Calculated properties

1. amorphous ZrSiO4, reaction Zr-O + H2O → Zr-OH + H-O of one molecule with one Zr-O bond, at one 1.99 Å bond picked as typical, with the attacked Zr bonded to 8 O, and the leaving O to 1 Si and 1 Zr at an angle of 160° to the bond: rev-vdW-DF2 on r2SCAN+rVV10 geometries (remark: barely checked against measurements; a learned potential made the glass; other bonds change too; probably about 0.2 eV too low, to judge by coupled cluster on molecules; the search is unsure in glasses with a metal; includes the molecule's move from another atom, where it may react more easily; the attacked bond doesn't fully break; a higher saddle may lie on the way) barrier to reaction from the molecule's energetically most favourable state beside the bond 2.36 eV
2. step Si2H6* + Cl* → SiH3SiH2* + HCl* on TaSi2(10-12) with Si termination: r2SCAN+rVV10//rev-vdW-DF2 (remark: not checked against measurements; an adsorbate has partly split) reaction energy with each species adsorbed separately 1.12 eV